Simulation summary

Calculations on a neutral V_Ga center in ordered Al₀.₅Ga₀.₅N (space group Cm) (biaxially strained by -1% in the (112̄0) plane, cell of 32 atoms) with GGA-PBEsol yield a net spin magnetization integrated over the cell of 3 μB and a largest local magnetic moment (spin contribution) of 0.441 μB.
Calculations on a P_Se center (site 1 of 2) in Ga₄TeSe₂S (space group P3m1) (substituted fraction x = 1/8) with PBE+D3(BJ) (remark: doubtful) yield a net spin magnetization integrated over the cell of 0.333 μB and a largest local magnetic moment (spin contribution) of 0.032 μB.
With GGA-PBE, we obtain for a Te_Cl center in PbClI (space group Pnma) (substituted fraction x = 1/8) a net spin magnetization integrated over the cell of 0.999 μB and a largest local magnetic moment (spin contribution) of 0.320 μB.
With DFT-LDA, we obtain for a Mo_Ta center in NbTaLi₂O₆ (space group R3) (substituted fraction x = 1/4) (remark: doubtful) a net spin magnetization integrated over the cell of 0.319 μB and a largest local magnetic moment (spin contribution) of 0.205 μB.
Calculations on a Ga_Zn center (site 3 of 4) in zinc sulfide (space group R3m) (substituted fraction x = 1/16) with r2SCAN meta-GGA (remark: doubtful: the moment doesn't fit the electron count, so bands are partly filled on this k-mesh) yield a net spin magnetization integrated over the cell of 0.630 μB and a largest local magnetic moment (spin contribution) of 0.194 μB.
Calculations on a Ga_Sn center (site 1 of 2) in SnGeSiN₄ (space group Pm) (substituted fraction x = 1/4) with mBJ yield a net spin magnetization integrated over the cell of 1 μB and a largest local magnetic moment (spin contribution) of 0.258 μB.
With GGA-PBE, we obtain for a Ni_Co center in Co₄NbTi (space group F4̄3m) (substituted fraction x = 1/16) (remark: doubtful) a net spin magnetization integrated over the cell of 5.818 μB.
With GGA-PBE, we obtain for a neutral N vacancy (site 5 of 6) in InAl5N6 (space group Cm) (36-atom cell) (remark: doubtful) a net spin magnetization integrated over the cell of 0.326 μB and a largest local magnetic moment (spin contribution) of 0.025 μB.
Calculations on a neutral V_N center in willemite-II silicon nitride (space group I4̄3d) (cell size N_atoms = 28) with mBJ yield a net spin magnetization integrated over the cell of 1 μB and a largest local magnetic moment (spin contribution) of 0.103 μB.
With r2SCAN meta-GGA, we obtain for a P_O center (site 2 of 3) in Te₂GeO₆ (space group P2₁/c) (substituted fraction x = 1/24) a net spin magnetization integrated over the cell of 1 μB and a largest local magnetic moment (spin contribution) of 0.404 μB.
Calculations on a neutral V_F center (next to 3 Li and 3 Na) in LiNa₂F₃ (space group P3̄m1) (cell size N_atoms = 24) with GGA-PBE (remark: doubtful) yield a net spin magnetization integrated over the cell of 0.125 μB and a largest local magnetic moment (spin contribution) of 0.002 μB.
Calculations on a N_O center (next to 2 Mg and 2 Zn) in ordered Mg₀.₂₅Zn₀.₇₅O (space group Pmm2) (with 6.25% nitrogen) with GGA-PBEsol (remark: doubtful) yield a net spin magnetization integrated over the cell of 0.998 μB and a largest local magnetic moment (spin contribution) of 0.380 μB.
Calculations on a neutral V_O center (next to 4 Cr) in a sheet of AlCr₃O₄Cl₄ (cell size N_atoms = 24) with DFT-LDA yield a net spin magnetization integrated over the cell of 18 μB and a largest local magnetic moment (spin contribution) of 2.809 μB.
With GGA-PBE, we obtain for a neutral V_As center (site 3 of 4) in GaIn₄As₄Sb (space group Cm) (cell size N_atoms = 30) (remark: doubtful) a net spin magnetization integrated over the cell of 0.000 μB and a largest local magnetic moment (spin contribution) of 0.000 μB.
Calculations on F substituting for O (site 2 of 6) in Hf3ZrO8 (space group Amm2) (1 in 16) with DFT-LDA yield a net spin magnetization integrated over the cell of 0.964 μB and a largest local magnetic moment (spin contribution) of 0.230 μB.
Calculations on an In_Ge center in ordered Ge₁.₅Si₁.₅N₄ (space group P6̄) (substituted fraction x = 1/6) with PBE+D3(BJ) (remark: doubtful: the moment doesn't fit the electron count, so bands are partly filled on this k-mesh) yield a net spin magnetization integrated over the cell of 0.691 μB and a largest local magnetic moment (spin contribution) of 0.105 μB.